Computed values

Within HSE06+D3(BJ), trigonal Se [P3_121, #152] (-2% equibiaxial strain in (10-10)) is found to have a calculated band gap of 1.73 eV. When unstrained Se (P3121) is measured, the band gap is 1.8 eV (298 K). Within WC, Hf3Si2 [P4/mbm, #127] (+0.5% equibiaxial strain in (001)) is found to have a calculated band gap of 0.00 eV. Ga2Sc2AlN5 [R3m, #160] (P = 9 GPa) was studied in evGW0@r2SCAN, where its calculated band gap equals 1.90 eV. Within DD-r2SCANH, chalcostibite CuSbS2 (uniaxial strain ε = +3% along [100]) is found to have a calculated band gap of 1.43 eV. Measurements on unstrained CuSbS2 (Pnma) find a band gap of 1.5 eV (approximate). Within PBEsol, 2-MnP4 (-1% equibiaxial strain in (010)) is found to have a calculated band gap of 0.45 eV. Measurements on unstrained MnP4 (monoclinic 8-layer (8L), C2/c) find a band gap of 0.28 eV (single crystal, thermal gap, twice the resistivity activation energy, resistivity vs temperature). Within HSE06, Sc4In3N7 [Immm] is found to have a calculated band gap of 2.59 eV. Ga3AlPAs3 [Pmm2, #25] (-1.5% equibiaxial strain in (001)) was studied in r2SCAN, where its calculated band gap equals 1.48 eV. Within r2SCAN, Au3Si [I4/mcm, #140] (in the unit cell of Ir3Si) is found to have a calculated band gap of 0.00 eV. LaEuPo2 [P4/mmm] (+2.25% shear strain between [001] and [100]) was studied in HSEsol, where its calculated band gap equals 0.00 eV. Within HSE06, AlIn3SbAs3 [Pm, #6] is found to have a calculated band gap of 0.30 eV. Sc2InAlN4 [P3m1, #156] was studied in r2SCANh, where its calculated band gap equals 2.84 eV. RbTl2NbSe4 [I-42m] (at 1 GPa) was studied in PBEsol, where its calculated band gap equals 1.63 eV. W2AlGaS8 [Cm, #8] was studied in HSE06, where its calculated band gap equals 0.55 eV. 2H-YCuO2 (P = 10 GPa) was studied in PBE0, where its calculated band gap equals 4.87 eV. When YCuO2 (phase not stated) at ambient pressure is measured, the optical gap is 3.5 eV. PbGe5Si2 [Pmm2] was studied in HISS+SOC (remark: doubtful), where its calculated band gap equals 0.74 eV. LaLuTa2O8 [C2] was studied in WC, where its calculated band gap equals 3.97 eV. MgZnGeS4 [I-4, #82] (uniaxial strain ε = +1.2% along [110]) was studied in DD-r2SCANH, where its calculated band gap equals 4.13 eV. Within DD-r2SCANH, WSnO4 [Pnna] (+0.5% biaxial strain in the (001) plane) is found to have a calculated band gap of 2.77 eV. When unstrained WSnO4 (α, orthorhombic, Pnna) is measured, the band gap is 1.7 eV. Within HSE06, Cr3Si [Pm-3n, #223] (-3.6% equibiaxial strain in (001)) is found to have a calculated band gap of 0.00 eV. Measurements on unstrained Cr3Si (A15, Pm-3n) find a band gap of 0 eV (metallic, no gap). AlSbSe3 [C2/m] was studied in N12, where its calculated band gap equals 0.99 eV. Sr2CuRuFe2Si4 [C222, #21] was studied in HSE06, where its calculated band gap equals 0.00 eV. Within HSE06+D3, InSe [C2/m] is found to have a calculated band gap of 1.89 eV. In experiments on InSe (phase not stated), the band gap is 1.26 eV (direct). Within TASK, MgHgTeSe [Cm, #8] is found to have a calculated band gap of 1.57 eV. LiNaAl2S4 [I-4, #82] was studied in r2SCAN, where its calculated band gap equals 4.25 eV. Within evGW0@r2SCAN, Cu4Zn2Ge2Se5S3 [P1, #1] is found to have a calculated band gap of 1.07 eV. In2S3 [R-3c, #167] (+1% equibiaxial strain in (10-10)) was studied in HSE06, where its calculated band gap equals 1.34 eV. As measured, unstrained In2S3 (β, I41/amd) has a band gap of 2.0 eV (direct). Within DD-r2SCANH, KGaO2 [P-3m1, #164] is found to have a calculated band gap of 6.37 eV. wurtzite CdSe (+1% equibiaxial strain in (10-10)) was studied in HSE06, where its calculated band gap equals 1.49 eV. Experiment gives unstrained CdSe (hexagonal, P63mc) a band gap of 1.7 eV. Within HSE06, Al2Se3 [Cc, #9] (+1% equibiaxial strain in (001)) is found to have a calculated band gap of 2.89 eV. Measurements on unstrained Al2Se3 (α, monoclinic, Cc) find a band gap of 3.1 eV. MgHg3ZnTe5 [R3m, #160] (uniaxial ε_[11-20] = +2.4%, ε⊥ = 0) was studied in HSE06, where its calculated band gap equals 0.44 eV. BaCa2LaIr [P4/mmm] (on the lattice of BaCa2LaNi) was studied in HSE06, where its calculated band gap equals 0.00 eV. Within M06-2X, HgZn2S3 [Imm2, #44] is found to have a calculated band gap of 4.72 eV.